Computed values

We ran r2SCAN+rVV10 on tetragonal CuZnMnSnSe₄ (I4̄) and found that its enthalpy of formation is -0.53 eV atom⁻¹.
When triclinic Nd₂Mo₄O₁₅ (P1̄) is calculated with DFT-r2SCAN, the enthalpy of formation is -2.58 eV atom⁻¹.
We ran DFT-r2SCAN on monoclinic Sr₂Au₆ZnAl (C2/m) and found that its enthalpy of formation is -0.57 eV atom⁻¹.
When orthorhombic HfIr₆Ga₅ (Immm) is calculated with DFT-r2SCAN, the enthalpy of formation is -0.57 eV atom⁻¹.
When tetragonal V₂RhAl₂ (I4/mmm) is calculated with DFT-r2SCAN, the enthalpy of formation is -0.59 eV atom⁻¹.
We ran DFT-r2SCAN on orthorhombic ZrCoSi (Pnma) and found that its enthalpy of formation is -0.81 eV atom⁻¹.
When CaCr2B6 (Immm) is calculated with DFT-r2SCAN, the enthalpy of formation is -0.44 eV atom⁻¹.
When tetragonal Hf₂Ag (I4/mmm) is calculated with DFT-r2SCAN, the enthalpy of formation is -0.10 eV atom⁻¹.
When LaNi3Rh2 (Cmmm) is calculated with DFT-r2SCAN, the enthalpy of formation is -0.33 eV atom⁻¹.
We ran DFT-r2SCAN on trigonal K₃PaTa₂O₉ (P3̄m1) and found that its enthalpy of formation is -3.06 eV atom⁻¹.
When orthorhombic LaPdAl (Pbcm) is calculated with DFT-r2SCAN, the enthalpy of formation is -0.80 eV atom⁻¹.
When triclinic C₆H₂₂BiCl₆N₃O (P1̄) is calculated with r2SCAN+rVV10, the enthalpy of formation is -0.55 eV atom⁻¹.
We ran DFT-r2SCAN on Ti3Ni3Pt2 (Pmmm) and found that its enthalpy of formation is -0.65 eV atom⁻¹.
We ran DFT-r2SCAN on tetragonal trinickel silicide (Ni₃Si) (I4/mmm) and found that its enthalpy of formation is -0.39 eV atom⁻¹. Measurements on Ni3Si (Pm-3m) find a formation enthalpy of -149 kJ/mol, or -0.386 eV/atom (298 K).
We ran DFT-r2SCAN on SrPtCuGa5 (Imm2) and found that its enthalpy of formation is -0.49 eV atom⁻¹.
When triclinic C₂₄H₂₈B₂N₁₆O₂Sr (P1̄) is calculated with r2SCAN+rVV10, the enthalpy of formation is -0.23 eV atom⁻¹.
We ran r2SCAN+rVV10 on PbIrF7 (P-1) and found that its enthalpy of formation is -2.03 eV atom⁻¹.
When Sc5Ir4Ag (P4/mmm) is calculated with DFT-r2SCAN, the enthalpy of formation is -0.97 eV atom⁻¹.
When hexagonal SrGaSn (P6̄m2) is calculated with DFT-r2SCAN, the enthalpy of formation is -0.57 eV atom⁻¹.
We ran DFT-r2SCAN on tetragonal MgPtGa₃ (I4mm) and found that its enthalpy of formation is -0.44 eV atom⁻¹.
When perovskite-type YRh3B (Pm-3m) is calculated with DFT-r2SCAN, the enthalpy of formation is -0.83 eV atom⁻¹.
When monoclinic Rb₅PaSe₅ (C2/m) is calculated with r2SCAN+rVV10, the enthalpy of formation is -1.44 eV atom⁻¹.
We ran DFT-r2SCAN on trigonal La₆CoSn₂S₁₄ (P3) and found that its enthalpy of formation is -1.82 eV atom⁻¹.
When tetragonal Hf₄PdZn₃ (P4/mmm) is calculated with DFT-r2SCAN, the enthalpy of formation is -0.31 eV atom⁻¹.